Computed values

DFT (r2SCAN) predicts that YScInN3 (space group P3m1) (+1.6% biaxial strain in the (10-10) plane) has a theoretical E<sub>g</sub>^dir of 2.353 eV.